- Al<sub>3</sub>IrNb<sub>2</sub> [P6<sub>3</sub>/mmc]: SCAN near-Fermi-level density of states (DOS, window half-width ≈ 0.4 eV) 0.505 states/eV per atom